Calculated properties

tetragonal (P42/nmc) ZrO2 with Al on 12.5% of the cation sites and compensating vacancies on 3.12% of the O sites, with the dopants filling adjacent cation planes in turn, normal to the polar phase's c axis, stress-free, Zr28Al4O62 cell / r2SCAN+rVV10 / calculated density 5.739 g/cm3
Mo3Al in Pm-3n, Ta on Al's site, rich limits set by the pure elements or spontaneous vacancies, ignoring other compounds / r2SCAN (remark: not checked against measurements) / solution energy of Ta under Mo-rich conditions, relative to bulk Ta 0.42 eV / solution energy of Ta under Al-rich conditions, relative to bulk Ta 1.45 eV